First-principles data

1. Sc3Rh4Hg2H (I4/mmm): r2SCAN energy of formation -0.65 eV/atom
2. GaZr2SbTe2 (P-4m2): r2SCAN energy of formation -0.88 eV/atom
3. KGaSiTe₄ (P4/nbm, no. 125): r²SCAN+rVV10 energy of formation -0.52 eV/atom
4. Y₁₀Pt₅Bi (P4/nbm, no. 125): r2SCAN energy of formation -1.03 eV/atom
5. Cs₁₆TlAg₈Bi₇Cl₄₈ (Fm3̄m, no. 225): HSEsol energy of formation -1.45 eV/atom
6. LaMgBi (P4/nmm): r²SCAN+rVV10 energy of formation -0.66 eV/atom
7. Ba₆Ga₁₂O₂₃(O₂) (C2, no. 5): r2SCAN energy of formation -2.37 eV/atom
8. Pd₇PtIn₂Al₂ (Pm, no. 6): r²SCAN+rVV10 energy of formation -0.70 eV/atom
9. Hf₁₂O₂₃ (P1, no. 1), spin-unpolarized: r2SCAN energy of formation -3.72 eV/atom
10. Ti11Si5 (I422): r2SCAN energy of formation -0.64 eV/atom
11. Cd₃I₅ (C2/m, no. 12): r²SCAN+rVV10 energy of formation -0.64 eV/atom
12. NaSi₃As₃ (P6₃/m, no. 176): r²SCAN+rVV10 energy of formation -0.22 eV/atom
13. Sn₄Nb₈W₅O₃₉ (P4, no. 75): r2SCAN energy of formation -2.47 eV/atom
14. Mg₇Be₁₅In₂Te₂₄ (P1, no. 1): HSEsol energy of formation -0.55 eV/atom
15. LaCeTiO₅ (P2₁/m, no. 11): r2SCAN energy of formation -3.64 eV/atom
16. SbTe2 (P-3m1): rev-vdW-DF2 energy of formation -0.04 eV/atom
17. LiTaO₂ (R3m, no. 160): r2SCAN energy of formation -2.55 eV/atom
18. CuSbS₃ (R3̄, no. 148): r²SCAN+rVV10 energy of formation -0.25 eV/atom
19. RbLaO(CO₃) (P6̄m2, no. 187): r2SCAN energy of formation -2.49 eV/atom
20. LuYSeS (R3m, no. 160): PBEsol energy of formation -1.92 eV/atom
21. La₂AlVO₆ (C2/m, no. 12): HSE06 energy of formation -3.34 eV/atom
22. La₃RhTe₂ (I4/mmm, no. 139): r²SCAN+rVV10 energy of formation -1.43 eV/atom
23. Hf3TiSi4O16 (P-4m2): r2SCAN energy of formation -3.34 eV/atom
24. Zn₃Be₈InTe₁₂ (P1, no. 1): HSE06 energy of formation -0.46 eV/atom